Simulation summary

gaseous MoO(OH)2, name: dihydroxooxomolybdenum by B2GP-PLYP-D3(BJ)//ωB97X-D3(BJ) (remark: not checked against measurements) → first VDE of the corresponding monoanion 1.46 eV
gaseous Ni(NH3), name: amminenickel by B2GP-PLYP-D3(BJ)//ωB97X-D3(BJ) (remark: not checked against measurements) → vertical detachment energy (VDE) of the anion as a loosely bound fragment complex 1.47 eV
gaseous CHClBr2, name: dibromochloromethane by ωB97M-V//ωB97X-D3(BJ) (remark: not checked against measurements; spin-contaminated) → vertical detachment energy (VDE) of the anion as a loosely bound fragment complex 3.76 eV
gaseous Ni(CO)3(CNMe), name: tricarbonyl(methyl isocyanide)nickel by B2GP-PLYP-D3(BJ)//ωB97X-D3(BJ) (remark: not checked against measurements; the double hybrid and the other functionals disagree; spin-contaminated; the ion is at best metastable) → first VDE of the corresponding monoanion 0.18 eV